1. WTi (space group Fd-3m): r2SCAN density 11.99 g/cm³, mean distance to the nearest neighbour 2.752 Å, lattice constant a 6.355 Å, mean distance from the Ti site to its 8 nearest neighbours 2.752 Å